DFT results

YPt₂Si₂ [P4/nmm], r2SCAN-relaxed structure / HSE06 + Boltzmann transport with a constant mean free path (remark: the same calculation in r2SCAN missed its lab check) / apparent Hall density at T = 295 K based on the magnitude of the average RH 5.31 ×10²² cm⁻³ / Hall mobility per nanometre of carrier mean free path (T = 295 K) 0.957 cm²/Vs
Ba₅Al₅Sn [P6̄m2], r2SCAN-relaxed structure / r²SCAN + Boltzmann transport with a constant mean free path (remark: this method missed its lab check) / apparent Hall density at T = 295 K based on the magnitude of the average RH 0.891 ×10²² cm⁻³ / Hall mobility per nanometre of carrier mean free path (T = 295 K) 1.49 cm²/Vs
B1 lanthanum monosulphide, r2SCAN-relaxed structure / r²SCAN + Boltzmann transport with a constant mean free path (remark: this method missed its lab check; without dispersion, so weakly bound layers or chains may lie too far apart) / apparent Hall density at T = 295 K based on the magnitude of the average RH 2.32 ×10²² cm⁻³ / Hall mobility per nanometre of carrier mean free path (T = 295 K) 2.36 cm²/Vs
Ni₂Zn₃Ge [Fd3̄m], r2SCAN-relaxed structure / LAK + Boltzmann transport with a constant mean free path (remark: the same calculation in r2SCAN missed its lab check) / apparent Hall density at T = 295 K based on the magnitude of the average RH 2.69 ×10²² cm⁻³ / Hall mobility per nanometre of carrier mean free path (T = 295 K) 1.72 cm²/Vs
Hf3AlN [Cmcm], r2SCAN structure, axes a < c < b / PBEsol + Boltzmann transport with a constant mean free path (remark: the same calculation in r2SCAN missed its lab check; so anisotropic that a polycrystal's value can lie far from the mean) / apparent Hall density at T = 295 K based on the magnitude of the average RH 2.07 ×10²² cm⁻³ / Hall mobility per nanometre of carrier mean free path (T = 295 K) 1.99 cm²/Vs
L1₂-ordered Pt₃Ag, r2SCAN-relaxed structure / LAK + Boltzmann transport with a constant mean free path (remark: the same calculation in r2SCAN missed its lab check) / apparent Hall density at T = 295 K based on the magnitude of the average RH 7.60 ×10²² cm⁻³ / Hall mobility per nanometre of carrier mean free path (T = 295 K) 1.15 cm²/Vs
CrB-type YGe, r²SCAN meta-GGA geometry, axes labelled b, a, c from longest to shortest / r²SCAN + SOC + Boltzmann transport with a constant mean free path (remark: the same calculation in r2SCAN missed its lab check; so anisotropic that a polycrystal's value can lie far from the mean) / apparent Hall density at T = 295 K based on the magnitude of the average RH 2.50 ×10²² cm⁻³ / Hall mobility per nanometre of carrier mean free path (T = 295 K) 1.35 cm²/Vs
Li₂In [Cmcm], r²SCAN meta-GGA geometry, axes labelled b, a, c from longest to shortest / LAK + Boltzmann transport with a constant mean free path (remark: the same calculation in r2SCAN missed its lab check) / apparent Hall density at T = 295 K based on the magnitude of the average RH 2.50 ×10²² cm⁻³ / Hall mobility per nanometre of carrier mean free path (T = 295 K) 1.63 cm²/Vs
Rb₂LaNb₂O₇ [Cmcm], r²SCAN geometry, cell setting with c < b < a / r²SCAN + SOC + Boltzmann transport with a constant mean free path (remark: the same calculation in r2SCAN missed its lab check; the mean Hall coefficient's sign depends on the scattering that is assumed; may not be converged; so anisotropic that a polycrystal's value can lie far from the mean; numerically unsure, as it hardly conducts in one direction) / apparent Hall density at T = 295 K based on the magnitude of the average RH 0.290 ×10²² cm⁻³
SrPt₂As₂ [P4/nmm], r2SCAN-relaxed structure / HSE06 + Boltzmann transport with a constant mean free path (remark: the same calculation in r2SCAN missed its lab check; so anisotropic that a polycrystal's value can lie far from the mean) / apparent Hall density at T = 295 K based on the magnitude of the average RH 3.01 ×10²² cm⁻³ / Hall mobility per nanometre of carrier mean free path (T = 295 K) 1.31 cm²/Vs
ZrIn₂ [I4₁/amd], r2SCAN-relaxed structure / r²SCAN + SOC + Boltzmann transport with a constant mean free path (remark: the same calculation in r2SCAN missed its lab check) / apparent Hall density at T = 295 K based on the magnitude of the average RH 2.31 ×10²² cm⁻³ / Hall mobility per nanometre of carrier mean free path (T = 295 K) 1.07 cm²/Vs
InTaS₂ [P6̄m2], r2SCAN-relaxed structure / HSE06 + Boltzmann transport with a constant mean free path (remark: the same calculation in r2SCAN missed its lab check; so anisotropic that a polycrystal's value can lie far from the mean) / apparent Hall density at T = 295 K based on the magnitude of the average RH 1.35 ×10²² cm⁻³ / Hall mobility per nanometre of carrier mean free path (T = 295 K) 2.16 cm²/Vs
Ca₅Pb₃ [P6₃/mcm], r2SCAN-relaxed structure / HSE06 + Boltzmann transport with a constant mean free path (remark: the same calculation in r2SCAN missed its lab check; so anisotropic that a polycrystal's value can lie far from the mean) / apparent Hall density at T = 295 K based on the magnitude of the average RH 0.488 ×10²² cm⁻³ / Hall mobility per nanometre of carrier mean free path (T = 295 K) 3.77 cm²/Vs
A15 Nb₃Si [Pm3̄n], r2SCAN-relaxed structure / r²SCAN + SOC + Boltzmann transport with a constant mean free path (remark: the same calculation in r2SCAN missed its lab check; the lattice has imaginary phonons at 295 K in one or more functionals) / apparent Hall density at T = 295 K based on the magnitude of the average RH 3.53 ×10²² cm⁻³ / Hall mobility per nanometre of carrier mean free path (T = 295 K) 1.84 cm²/Vs
MgHg2 [I4/mmm], r2SCAN structure / PBEsol + Boltzmann transport with a constant mean free path (remark: the same calculation in r2SCAN missed its lab check) / apparent Hall density at T = 295 K based on the magnitude of the average RH 31.7 ×10²² cm⁻³ / Hall mobility per nanometre of carrier mean free path (T = 295 K) 0.151 cm²/Vs
C15 YPt₂, r2SCAN-relaxed structure / r²SCAN + Boltzmann transport with a constant mean free path (remark: this method missed its lab check; the bands' parts of the mean Hall coefficient nearly cancel, so unequal scattering could change even its sign) / apparent Hall density at T = 295 K based on the magnitude of the average RH 2.43 ×10²² cm⁻³ / Hall mobility per nanometre of carrier mean free path (T = 295 K) 1.44 cm²/Vs
HfCo₂Si₂ [I4/mmm], r2SCAN-relaxed structure / r²SCAN + Boltzmann transport with a constant mean free path (remark: this method missed its lab check; the bands' parts of the mean Hall coefficient nearly cancel, so unequal scattering could change even its sign) / apparent Hall density at T = 295 K based on the magnitude of the average RH 26.8 ×10²² cm⁻³ / Hall mobility per nanometre of carrier mean free path (T = 295 K) 0.183 cm²/Vs
L12 ScPd3 [Pm-3m], r2SCAN structure / r²SCAN + Boltzmann transport with a constant mean free path (remark: this method missed its lab check) / apparent Hall density at T = 295 K based on the magnitude of the average RH 2.19 ×10²² cm⁻³ / Hall mobility per nanometre of carrier mean free path (T = 295 K) 2.39 cm²/Vs
WAlB (tungsten aluminium boride) [Cmcm], r²SCAN meta-GGA geometry, axes labelled b, a, c from longest to shortest / LAK + Boltzmann transport with a constant mean free path (remark: the same calculation in r2SCAN missed its lab check; so anisotropic that a polycrystal's value can lie far from the mean) / apparent Hall density at T = 295 K based on the magnitude of the average RH 0.653 ×10²² cm⁻³ / Hall mobility per nanometre of carrier mean free path (T = 295 K) 4.10 cm²/Vs
PdSn₃ [Cmce], structure optimized with r2SCAN, axes chosen so that a > c > b / r²SCAN + SOC + Boltzmann transport with a constant mean free path (remark: the same calculation in r2SCAN missed its lab check) / apparent Hall density at T = 295 K based on the magnitude of the average RH 4.83 ×10²² cm⁻³ / Hall mobility per nanometre of carrier mean free path (T = 295 K) 0.669 cm²/Vs
hexagonal tungsten monocarbide [P6̄m2], r2SCAN-relaxed structure / r²SCAN + Boltzmann transport with a constant mean free path (remark: this method missed its lab check) / apparent Hall density at T = 295 K based on the magnitude of the average RH 0.585 ×10²² cm⁻³ / Hall mobility per nanometre of carrier mean free path (T = 295 K) 3.80 cm²/Vs
hexagonal hafnium diboride, r2SCAN-relaxed structure / r²SCAN + SOC + Boltzmann transport with a constant mean free path (remark: the same calculation in r2SCAN missed its lab check) / apparent Hall density at T = 295 K based on the magnitude of the average RH 0.393 ×10²² cm⁻³ / Hall mobility per nanometre of carrier mean free path (T = 295 K) 7.02 cm²/Vs
Y₂Au₂Sn [P4₂/mnm], r2SCAN-relaxed structure / HSE06 + Boltzmann transport with a constant mean free path (remark: the same calculation in r2SCAN missed its lab check; so anisotropic that a polycrystal's value can lie far from the mean) / apparent Hall density at T = 295 K based on the magnitude of the average RH 1.99 ×10²² cm⁻³ / Hall mobility per nanometre of carrier mean free path (T = 295 K) 1.09 cm²/Vs
β-copper monoselenide, relaxed using the r2SCAN functional, a the shortest axis and c the longest / LAK + Boltzmann transport with a constant mean free path (remark: the same calculation in r2SCAN missed its lab check; so anisotropic that a polycrystal's value can lie far from the mean) / apparent Hall density at T = 295 K based on the magnitude of the average RH 1.10 ×10²² cm⁻³ / Hall mobility per nanometre of carrier mean free path (T = 295 K) 2.32 cm²/Vs